{"formula": "TaB2", "sg": "P6/mmm, #191", "case": "fluorine diffusing interstitially", "xc": "PBEsol on rescaled r2SCAN geometries", "remark": "not checked against measurements; the real crystal is probably full of vacancies, unlike this ideal one", "activation energy for migration in the (001) plane neglecting zero-point energy [eV]": 0.41, "diffusion barrier in the (001) plane with r2SCAN zero-point correction [eV]": 0.40}